Calculations on AuIn2 (space group Fm-3m) (-0.75% uniaxial strain parallel to [110]) with HSE06 yield a lowest zone-center optical phonon frequency (negative if imaginary) of 111.7 1/cm.
Calculations on SrNiF6 (space group R-3m) (at 12 gigapascals) with PET-OMAD-S (machine-learned potential) yield a lowest zone-center optical phonon frequency (negative if imaginary) of -91.46 1/cm.